With DFT-HSE06, we obtain for a neutral As vacancy (site 1 of 2) in Ga6P3As2Sb (space group Cm) (36-atom cell) a computed gap between filled and empty levels of 0.000 eV.